According to vdW-DF3-opt2, NbWPtAl3 (R3m, No. 160) has an energy relative to the composition-weighted average of W2PtAl3 and Nb2PtAl3 in their R-3m forms of -30.58 meV per atom.